We ran rigid-ion Morse (force field) on CoZrO₃ [R-3, No. 148] and found that its bulk modulus is 143 GPa.
When Nb₄W₂CoCu [R-3m, No. 166] is calculated with GGA-PBEsol, the bulk modulus is 216 GPa.
When Mn₂FeGa [F-43m, No. 216] is calculated with r²SCAN (remark: doubtful), the bulk modulus is 79 GPa.
When Hf₃TaAl₂C₂ [P-3m1, No. 164] (P-3m1-type order, 17% pairs of dissimilar atoms) is calculated with PET-OMAD-S (machine-learned potential), the bulk modulus is 139 GPa.
We ran PET-OMat-S (machine-learned potential) on Y3Co4As4 [Immm] and found that its bulk modulus is 111 GPa.
When HgCdTe₂ [P6₃mc, No. 186] is calculated with PET-OMAD-S (machine-learned potential), the bulk modulus is 39 GPa.
We ran PET-OMat-S (machine-learned potential) on PtNi7 [Cmmm] and found that its bulk modulus is 207 GPa.
When Sc₂RuIr [Fm-3m, No. 225] is calculated with MACE-MPA-0 (machine-learned potential), the bulk modulus is 163 GPa.